DFT results

PBE run on CuGe2HfO5 [P3m1, No. 156] finished: magnetic moment per atom = 0.0 μ_B/atom
PET-MAD-S 1.6 (machine-learned potential) run on Al2SeS, isolated sheet finished: lowest q = 0 optical phonon frequency ν_opt (minus sign if imaginary) = 74.45 cm⁻¹
r2SCAN run on K3BiCl6 [Fm-3m, No. 225] finished: ρ_calc = 2.527 g/cc, average nearest-neighbor distance = 2.970 Å, unit-cell edge length a = 11.23 Å, average distance from the K site to its first coordination shell = 3.763 Å
PBE run on Ga5P2As3 [R3m, No. 160], (0001) plane strained biaxially by -4.5% finished: electron band mass = 0.06 mₑ